crystal; space group; system; method; cell volume per atom [Å^3/atom]
PbTe2; Pnnm, no. 58; -; DFT-HSE06; 39.4
SbNO; Cc, no. 9; -; PET-OMAD-S (machine-learned potential); 20.3
Cu2GeO2; C2/c, no. 15; -; DFT-r2SCAN; 12.7
TiNbAl6; Cmmm, no. 65; -; LAK; 15.9
BaAu2AgZn2; P-3m1, no. 164; -; DFT-r2SCAN; 22.1
Sr3CuAg2As3; R32, no. 155; under 6 GPa; DFT-r2SCAN; 22.3
Cu2HfP2; P-3m1, no. 164; under 4 GPa; DFT-PBEsol; 14.5
rubidium arsenide (Rb3As); Fm-3m, no. 225; -; DFT-r2SCAN; 37.6
Cd2Mg2STe2Se; Amm2; -; rSCAN; 29.8
Nb6C2N; P312, no. 149; -; optB88-vdW; 14.1
VAgGa2; P4/mmm, no. 123; -; rMS-RPBEl; 15.2
LaO2; C2/m, no. 12; -; PET-OMat-S (machine-learned potential); 15.7